Simulation summary

InGaZnO4:V (R3m, 11.1% substitution on the In site, [V] = 1.4×10²¹ cm⁻³), Ga and Zn ordered into separate layers, periodic C1h impurity centers in the neutral charge state, lattice vectors from r2SCAN before doping, SOC off | r2SCAN (remark: not checked against measurements; another form is close in energy, and other methods may prefer it; the relaxation didn't fully converge) | vanadium character of the conduction band edge 2.6 % | spin splitting at the bottom of the conduction band (E_minority − E_majority) 0.001 eV